First-principles data

rev-vdW-DF2 run on Pt4S3Se5 in P3m1, iron substitutional on platinum (site 4 of 4), 1 in 12 finished: substitutional energy = 0.15 eV